Simulation summary

At the r2SCAN+rVV10 level, LiCu2As2 (C2/m) (no spin) shows a mass per unit volume of 5.82 g/cm3, a crystal binding energy relative to isolated atoms of 3.44 eV atom⁻¹ and a Fermi-level density of states of 0.24 per eV per atom. At the r2SCAN level, ThPt₆B₃ (P6̄m2) shows a mass per unit volume of 14.91 g/cm3, a crystal binding energy relative to isolated atoms of 6.46 eV atom⁻¹ and a Fermi-level density of states of 0.32 per eV per atom. According to r2SCAN+rVV10, CsMn₂AsPo (Cmcm) has a mass per unit volume of 5.82 g/cm3 and a crystal binding energy relative to isolated atoms of 3.31 eV atom⁻¹. According to r2SCAN+rVV10, LuAsO₃ (R3̄) has a mass per unit volume of 6.42 g/cm3 and a crystal binding energy relative to isolated atoms of 5.77 eV atom⁻¹. According to r2SCAN, PdTl₂Pb (Cmce) has a mass per unit volume of 11.62 g/cm3, an energy above the convex hull of competing phases of 28 meV per atom, a crystal binding energy relative to isolated atoms of 2.89 eV atom⁻¹ and a Fermi-level density of states of 0.46 per eV per atom. According to r2SCAN, KBi₂Te₃ (P3̄m1) has a mass per unit volume of 6.34 g/cm3, an energy above the convex hull of competing phases of 94 meV per atom, a crystal binding energy relative to isolated atoms of 2.51 eV atom⁻¹ and a Fermi-level density of states of 0.46 per eV per atom. At the PBEsol level, Sc₆FeCo (Amm2) shows a mass per unit volume of 4.12 g/cm3 and a Fermi-level density of states of 1.12 per eV per atom. According to r2SCAN+U, ZnNi2O3 (P-3m1) has a mass per unit volume of 6.84 g/cm3 and an energy above the convex hull of competing phases of 41 meV per atom. At the r2SCAN level, AgAuTe₂Se₂ (P2/c) shows a mass per unit volume of 7.44 g/cm3, an energy above the convex hull of competing phases of 10 meV per atom, a crystal binding energy relative to isolated atoms of 2.74 eV atom⁻¹ and a Fermi-level density of states of 0.04 per eV per atom. According to r2SCAN, La3CuZn2Sn3 (P-62m) has a mass per unit volume of 6.83 g/cm3, a crystal binding energy relative to isolated atoms of 3.85 eV atom⁻¹ and a Fermi-level density of states of 0.61 per eV per atom. According to r2SCAN, LaB₂N₃ (P6/mmm) has a mass per unit volume of 4.92 g/cm3, a crystal binding energy relative to isolated atoms of 6.25 eV atom⁻¹ and a Fermi-level density of states of 0.148 per eV per atom. According to PBE, NaBaBi (P6₃mc) has a mass per unit volume of 5.49 g/cm3, an energy above the convex hull of competing phases of 43 meV per atom and a crystal binding energy relative to isolated atoms of 2.58 eV atom⁻¹. According to r2SCAN, RaRu₂O₆ (P3̄1m) has a mass per unit volume of 6.20 g/cm3 and a crystal binding energy relative to isolated atoms of 5.03 eV atom⁻¹. At the r2SCAN level, MnCoNiGa (F-43m) shows a mass per unit volume of 8.51 g/cm3, an energy above the convex hull of competing phases of -63 meV per atom, a crystal binding energy relative to isolated atoms of 4.23 eV atom⁻¹ and a Fermi-level density of states of 0.24 per eV per atom. According to r2SCAN, Re₂BeB₂ (Cmmm) has a mass per unit volume of 13.97 g/cm3, an energy above the convex hull of competing phases of 170 meV per atom, a crystal binding energy relative to isolated atoms of 6.50 eV atom⁻¹ and a Fermi-level density of states of 0.26 per eV per atom. According to r2SCAN, wolframite-type GaTaO₄ has a mass per unit volume of 8.22 g/cm3 and a crystal binding energy relative to isolated atoms of 6.38 eV atom⁻¹. At the r2SCAN+D4 level, P₂S₂Br₄ (P1) shows a mass per unit volume of 2.89 g/cm3 and an energy above the convex hull of competing phases of 13 meV per atom. At the PBE level, NaCaP (P4/nmm) shows a mass per unit volume of 1.82 g/cm3 and a crystal binding energy relative to isolated atoms of 2.88 eV atom⁻¹. At the r2SCAN level, MnNi4Al (Cmcm) shows a mass per unit volume of 7.75 g/cm3, an energy above the convex hull of competing phases of 25 meV per atom, a crystal binding energy relative to isolated atoms of 4.59 eV atom⁻¹ and a Fermi-level density of states of 0.44 per eV per atom. According to PBE, antiperovskite Fe₃CuN has a mass per unit volume of 7.51 g/cm3, an energy above the convex hull of competing phases of 35 meV per atom, a crystal binding energy relative to isolated atoms of 4.73 eV atom⁻¹ and a Fermi-level density of states of 1.11 per eV per atom. At the r2SCAN level, BaAg₂SiS₄ (I4̄2m) shows a mass per unit volume of 4.59 g/cm3, an energy above the convex hull of competing phases of -33 meV per atom and a crystal binding energy relative to isolated atoms of 4.09 eV atom⁻¹. According to PBE, LiTa₂Os₅B₂ (P4/mbm) has a mass per unit volume of 17.34 g/cm3, an energy above the convex hull of competing phases of 90 meV per atom, a crystal binding energy relative to isolated atoms of 7.48 eV atom⁻¹ and a Fermi-level density of states of 0.55 per eV per atom. According to r2SCAN+rVV10, tetragonal KCrF₃ has a mass per unit volume of 3.43 g/cm3 and a crystal binding energy relative to isolated atoms of 4.37 eV atom⁻¹. At the r2SCAN+U level, Co3O2(BO3) (P2/m) shows a mass per unit volume of 5.27 g/cm3, an energy above the convex hull of competing phases of 40 meV per atom and a Fermi-level density of states of 0.26 per eV per atom. At the r2SCAN+rVV10 level, Cs₂NiFe(CN)₆ (Fm3̄m) shows a mass per unit volume of 3.39 g/cm3 and a crystal binding energy relative to isolated atoms of 5.62 eV atom⁻¹. At the PBE level, Ti₃Co (Pm3̄n) shows a mass per unit volume of 5.65 g/cm3, an energy above the convex hull of competing phases of 78 meV per atom, a crystal binding energy relative to isolated atoms of 5.36 eV atom⁻¹ and a Fermi-level density of states of 1.65 per eV per atom. At the r2SCAN+D4 level, C₆O₆N₃I₃ (C2/c) shows a mass per unit volume of 2.88 g/cm3 and an energy above the convex hull of competing phases of 821 meV per atom. According to PBE, LiSr₂Mg₂N₃ (C2/c) has a mass per unit volume of 3.23 g/cm3, an energy above the convex hull of competing phases of 93 meV per atom and a crystal binding energy relative to isolated atoms of 3.48 eV atom⁻¹. At the r2SCAN+rVV10 level, Ta₅As₃Te₄ (R3m) shows a mass per unit volume of 10.30 g/cm3, a crystal binding energy relative to isolated atoms of 5.58 eV atom⁻¹ and a Fermi-level density of states of 0.43 per eV per atom. At the r2SCAN+rVV10 level, CaY2Te4 (R-3m) shows a mass per unit volume of 5.11 g/cm3, an energy above the convex hull of competing phases of 53 meV per atom and a crystal binding energy relative to isolated atoms of 4.69 eV atom⁻¹. According to r2SCAN+rVV10, CoCl (F4̄3m) has a mass per unit volume of 4.18 g/cm3 and a crystal binding energy relative to isolated atoms of 3.34 eV atom⁻¹. At the r2SCAN level, BaCuSe2 (P4/nmm) shows a mass per unit volume of 6.05 g/cm3, a crystal binding energy relative to isolated atoms of 3.91 eV atom⁻¹ and a Fermi-level density of states of 0.11 per eV per atom.